Calculations on SrTiO3(110) on SrY2O4(001) with r2SCAN+rVV10 yield a work of separation of 1.93 J/m², a shortest distance across of 1.91 Å and an interface dipole of 0.807 eV.
With r2SCAN+rVV10 with HSE06 band edges, we obtain for BAs(110) on CaSO4(001) a valence offset (film less substrate) of 3.15 eV and a conduction offset (film less substrate) of -3.32 eV.
Calculations on NiB(110) on Zr3GeO8(103) with r2SCAN+rVV10 yield a shortest distance across of 1.36 Å and an interface dipole of -0.227 eV.
Calculations on FePd(001) on In(110) with r2SCAN+rVV10 yield a work of separation of 2.41 J/m², a shortest distance across of 2.68 Å and a contact potential of 0.593 eV.
Calculations on TaMoN(001) on PbPo(100) with r2SCAN+rVV10 (remark: this method failed a lab check: work of separation) yield a work of separation of 0.848 J/m².
Calculations on monolayer SnS on Pd(110) with r2SCAN+rVV10 (remark: the sheet didn't stay whole) yield a unrelaxed work of separation of 2.85 J/m², a spacing of 1.39 Å, a work function of the contact of 4.87 eV and a change of vacuum level on adding the sheet of -0.836 eV.
Calculations on BiInO3(010) on BeS(110) with r2SCAN+rVV10 yield a work of separation of 1.89 J/m², a shortest distance across of 1.55 Å and an interface dipole of -1.21 eV.
With r2SCAN+rVV10, we obtain for R-3m Sb(0001) on Im-3m W(111), fit 4 a work of separation of 3.05 J/m², a shortest distance across of 2.67 Å and a contact potential of 0.321 eV.
Calculations on 1L-CdPSe3/1L-WTeSe with r2SCAN+rVV10 with HSE06 band edges yield an electron barrier from the lower sheet into the upper of 0.0331 eV.
With r2SCAN+rVV10 with HSE06 band edges, we obtain for I4/mcm Fe2B(001) on Pna21 ZnSiN2(010) (remark: this method failed a lab check: a barrier's change between two metals on one substrate) an electron barrier of 1.83 eV and a hole barrier of 3.05 eV.
Calculations on tetragonal Zr2Ru5SiB2 in P4/mbm, no. 127 with r2SCAN, harmonic yield a lowest optical phonon at Γ (negative if imaginary) by r2SCAN of 85 cm⁻¹, a highest phonon at Γ without the LO shift by r2SCAN of 620 cm⁻¹, a lowest phonon among the waves that double the cell (negative if imaginary) by r2SCAN of 61 cm⁻¹, a most imaginary phonon (negative, or 0 if there is none) by r2SCAN of 0 cm⁻¹, a top of the phonon spectrum by r2SCAN of 623 cm⁻¹ and a mean phonon frequency by r2SCAN of 262 cm⁻¹.
Calculations on ZrTe2(0001) on YbSi2(11-21) with r2SCAN+rVV10 yield a work of separation of 0.809 J/m² and a shortest distance across of 3.10 Å.
With r2SCAN+rVV10 with HSE06 band edges, we obtain for tetragonal GeO2(100) on LaOBr(001) a valence offset (film less substrate) of -1.71 eV and a conduction offset (film less substrate) of -2.99 eV.
Calculations on the Pb(111)/Cu2O(111) interface with r2SCAN+rVV10 with HSE06 band edges (remark: this method failed a lab check: a barrier's change between two metals on one substrate) yield an electron barrier of 0.757 eV and a hole barrier of 1.20 eV.
Calculations on Pt2B(0001) on TiN(100) with r2SCAN+rVV10 yield a work of separation of 2.15 J/m², a shortest distance across of 2.73 Å and a contact potential of 2.57 eV.
Calculations on Cs3Rb(SeO3)2 in P-3m1 with r2SCAN+rVV10 yield a bulk modulus of 27 GPa.